DFT results

According to r2SCAN+rVV10, double-layer AgCSO<sub>3</sub>F<sub>3</sub> has a reversible work of separation per unit interface area of 0.147 J/m2, a shear stiffness per unit area of 11.8 GPa/nm and an interlayer distance between facing atomic planes of 2.363 angstrom.

At the r2SCAN+rVV10 with HSE06 band edges level, Al<sub>2</sub>O<sub>3</sub>(100) (β-gallia structure) covered by Rh(001) shows a Schottky barrier to the conduction band of 2.92 eV.

According to r2SCAN with HSE06 band edges, Rh on BeTe(001) (remark: this method failed a lab check: a barrier's change between two contacts on one III–V crystal; this method failed a lab check: a barrier's change between two nitrides or other such compounds on Si or Ge) has a Schottky barrier to the conduction band of 2.04 eV and a Schottky barrier to the valence band of 0.36 eV.

At the r2SCAN+rVV10 level, Fm-3m PbSe(110) on Pnma Ca2SiO4(100) shows a work of separation (WoS) of 0.70 J/m2, a d<sub>min</sub> (film–substrate) of 2.41 angstrom and an interface dipole of 2.26 eV.

At the HSE06 level, Sb substituting for Si at the NiSi(212)/Si(001) interface (2D concentration of 1.69×10¹⁴ atoms per cm²) (remark: the contact is strongly strained; a lone dopant may differ; an idealized interface; the same calculation in r2SCAN failed its lab check) shows an E(Si site, interior of Si) − E(main interface site) of 1.05 eV, a relative energy (Si site in the 3rd Si atomic layer vs. main interface site) of 0.29 eV, an energy at the substitutional site in the second Si atomic layer relative to the main interface site of 0.16 eV, an energy of the substitutional solute in the first atomic layer on the Si side, relative to the primary interface site of 0.00 eV and a dopant energy on the Si sublattice deep inside NiSi, relative to the primary interface site of 1.11 eV.

At the r2SCAN level, interfacial S occupying an Ge-or-Si site in the NiSi<sub>0.5</sub>Ge<sub>0.5</sub>(010)/Si<sub>0.5</sub>Ge<sub>0.5</sub>(001) contact (2D concentration of 1.62×10¹⁴ atoms per cm²) (remark: a lone dopant may differ; an idealized interface; this method failed its lab check) shows an energy to transfer the dopant from the Si<sub>0.5</sub>Ge<sub>0.5</sub> interior to the interface of -1.56 eV, an energy to transfer the dopant from the NiSi<sub>0.5</sub>Ge<sub>0.5</sub> interior to the interface of -0.66 eV, a site-energy difference ΔE (NiSi<sub>0.5</sub>Ge<sub>0.5</sub> interior − Si<sub>0.5</sub>Ge<sub>0.5</sub> interior) of -0.90 eV and an electron barrier change due to interface doping, Φ<sub>Bn</sub>(doped) − Φ<sub>Bn</sub>(clean) of -0.02 eV.

According to HSE06 with spin–orbit coupling, Zn0.3125Cd0.6875S0.25Se0.5625Te0.1875/GaP0.125Sb0.875 on In0.9375Al0.0625As(110) (remark: this method failed a lab check: barrier for electrons) has a CBM of GaP<sub>0.125</sub>Sb<sub>0.875</sub> relative to Zn<sub>0.3125</sub>Cd<sub>0.6875</sub>S<sub>0.25</sub>Se<sub>0.5625</sub>Te<sub>0.1875</sub> of 0.483 eV.

According to r2SCAN+rVV10 with HSE06 band edges, AlNbO<sub>4</sub>(110) [C2/m] contacted by RuO<sub>2</sub>(110) [P4<sub>2</sub>/mnm] (remark: this method failed a lab check: a barrier's change between two metals on one substrate) has a Schottky barrier to the conduction band of 2.75 eV and a Schottky barrier to the valence band of 2.37 eV.

According to r2SCAN+rVV10 with HSE06 band edges, 1L-PtS<sub>2</sub> in contact with Nb<sub>2</sub>CS<sub>2</sub> (remark: this method failed a lab check: a barrier's change between two contacts, against spectra) has a Schottky barrier to the conduction band of 1.482 eV and a Schottky barrier to the valence band of 1.169 eV.

At the r2SCAN level, GaN covered by amorphous Y<sub>0.6</sub>Dy<sub>0.4</sub>O<sub>1.29</sub>N<sub>0.14</sub> (remark: a learned potential made the glass) shows an insulator density of 6.082 g/cm3 and an ε<sub>inf</sub> (insulator) of 4.001.

At the r2SCAN level, ZrPt3 on β-Ga2O3(001) shows an energy per unit interface area of 1.44 J/m2.

According to r2SCAN+rVV10, Si(110) [Fd-3m]/AlInP<sub>2</sub>(112) [P-4m2] [zincblende (110)], coincidence cell 2 (remark: not checked against measurements) has a VBM of Si relative to AlInP<sub>2</sub> of 0.35 eV and a CBM of Si relative to AlInP<sub>2</sub> of -0.71 eV.

At the r2SCAN level, Ta5Si3 on Si(111), with segregated Ir shows an energy per unit interface area of 0.95 J/m2.

According to r2SCAN+rVV10 with HSE06 band edges, Cu<sub>3</sub>TaTe<sub>4</sub>(100) [P-43m]/ZnSe(110) [F-43m] has a VBM of Cu<sub>3</sub>TaTe<sub>4</sub> relative to ZnSe of 1.77 eV and a CBM of Cu<sub>3</sub>TaTe<sub>4</sub> relative to ZnSe of 1.06 eV.

According to r2SCAN+rVV10 with HSE06 band edges, CaHI(001) [P4/nmm] contacted by TiTc(110) [Pm-3m] (remark: this method failed a lab check: a barrier's change between two metals on one substrate) has a Schottky barrier to the conduction band of 0.73 eV and a Schottky barrier to the valence band of 3.18 eV.

According to r2SCAN+rVV10, Sc<sub>2</sub>Si<sub>2</sub>O<sub>7</sub>(111) (thortveitite type) covered by Fe(110) (remark: this method failed a lab check: a work of adhesion's change between two substrates) has an interfacial cleavage energy of 1.34 J/m2, a work of adhesion (limited to the metal's work of cohesion) of 1.34 J/m2 and a wetting angle of 122 degrees.

At the r2SCAN+rVV10 level, CaO(001) (rock salt type) covered by Cu(001) shows a vertical distance across the interface of 2.50 angstrom.

According to r2SCAN with HSE06 band edges, a HfSn/AlGaN<sub>2</sub>(10-10) Schottky contact (remark: this method failed its lab check) has a Schottky barrier to the conduction band of 1.51 eV and a Schottky barrier to the valence band of 2.68 eV.

At the r2SCAN+rVV10 with HSE06 band edges level, C2/c Y2MoO6(010) on R-3c Ga2O3(01-12) shows a VBM of Y<sub>2</sub>MoO<sub>6</sub> relative to Ga<sub>2</sub>O<sub>3</sub> of 0.71 eV and a CBM of Y<sub>2</sub>MoO<sub>6</sub> relative to Ga<sub>2</sub>O<sub>3</sub> of -0.59 eV.

At the r2SCAN+rVV10 with HSE06 band edges level, Bi<sub>2</sub>O<sub>2</sub>Se(103) [I4/mmm]/InGaP<sub>2</sub>(100) [P-4m2] [zincblende (110)] shows a VBM of Bi<sub>2</sub>O<sub>2</sub>Se relative to InGaP<sub>2</sub> of -0.66 eV.

At the dielectric-dependent PBE0 level, amorphous Y0.6Hf0.4O1.7 on monolayer MoS2 (remark: a learned potential made the glass; this method failed its lab check) shows a calculated insulator band gap of 5.996 eV.

At the r2SCAN with HSE06 band edges level, a TaNi<sub>2</sub>/ZnTe(110) Schottky contact (remark: this method failed its lab check) shows a Schottky barrier to the conduction band of 1.05 eV and a Schottky barrier to the valence band of 0.90 eV.

According to HSE06 with spin–orbit coupling, the interface of GaAs<sub>0.4375</sub>P<sub>0.5625</sub> with AlP, pseudomorphic on AlP(001) has a CBM of AlP relative to GaAs<sub>0.4375</sub>P<sub>0.5625</sub> of -0.597 eV, a VBM of GaAs<sub>0.4375</sub>P<sub>0.5625</sub> relative to AlP of 0.937 eV, a calculated E<sub>g</sub>(GaAs<sub>0.4375</sub>P<sub>0.5625</sub>) of 1.910 eV and a calculated E<sub>g</sub>(AlP) of 2.250 eV.

According to r2SCAN+rVV10, a GaS/MgPSe<sub>3</sub> van der Waals heterostructure has an E<sub>bind</sub> of 12.13 meV/Å², a d<sub>interlayer</sub> of 3.542 angstrom and an interface dipole of 0.008 eV.

According to r2SCAN+rVV10, the NiGe(001) [Pnma]/Ni(100) [Fm-3m] interface has a work of separation (WoS) of 3.71 J/m2, a d<sub>min</sub> (film–substrate) of 2.27 angstrom and a work function of NiGe minus that of Ni of -0.46 eV.

At the r2SCAN+rVV10 level, monolayer GaS on HfSiS shows an unrelaxed W<sub>sep</sub> of 0.250 J/m2, an out-of-plane spacing between the 2D layer and the electrode of 3.339 angstrom, a contact work function of 4.742 eV and a vacuum level shift on adding the 2D layer of -0.006 eV.

At the r2SCAN level, crystalline Ti<sub>3</sub>HfN<sub>4</sub> on amorphous HfSiO<sub>4</sub>, with 2 O/nm² at the interface (remark: a learned potential made the glass; this method failed its lab check) shows an effective gate work function φ<sub>m</sub>,eff of 5.007 eV.

According to r2SCAN+rVV10, the LuIr<sub>2</sub>(110) [Fd-3m]/Lu<sub>2</sub>WO<sub>6</sub>(001) [P2/c] interface (remark: this method failed a lab check: work of separation) has a work of separation (WoS) of 2.73 J/m2.

According to r2SCAN+rVV10 with HSE06 band edges, Pb-terminated PbTiO<sub>3</sub>(100) (tetragonal perovskite type) covered by Nb(110) has a Schottky barrier to the conduction band of 0.65 eV.

According to r2SCAN+rVV10 with HSE06 band edges, ZrSe<sub>3</sub>(001) [P2<sub>1</sub>/m]/SrMg<sub>2</sub>As<sub>2</sub>(0001) [P-3m1] has a VBM of ZrSe<sub>3</sub> relative to SrMg<sub>2</sub>As<sub>2</sub> of -0.19 eV and a CBM of ZrSe<sub>3</sub> relative to SrMg<sub>2</sub>As<sub>2</sub> of -1.10 eV.

According to r2SCAN+rVV10 with HSE06 band edges, XeF<sub>3</sub>(10-1) [P2<sub>1</sub>/c]/Ag<sub>2</sub>O<sub>3</sub>(110) [Fdd2] has a VBM of XeF<sub>3</sub> relative to Ag<sub>2</sub>O<sub>3</sub> of -0.20 eV and a CBM of XeF<sub>3</sub> relative to Ag<sub>2</sub>O<sub>3</sub> of 2.33 eV.

At the r2SCAN+rVV10 with HSE06 band edges level, MgF<sub>2</sub>(101) (rutile type) covered by Sn(100) shows a Schottky barrier to the conduction band of 3.34 eV.